DFT results

| Formula | System | Method | Remark | ZPE correction to the activation barrier, measured from the start of the path [eV] |
|---|---|---|---|---|
| otherwise uncovered silicon (001) surface with 2×1 periodicity | reaction Ga(C2H5)2* → GaC2H5* + H* + C2H4(g) (β-hydride elimination; the group's β H atom goes to a surface Si atom that is three or more bonds from its site) at the two atoms of one dimer (Si-Ga(C2H5)2 and Si-H), 2.36 nm² surface cell | r2SCAN+rVV10 | the surface rearranged as it relaxed | -0.13 |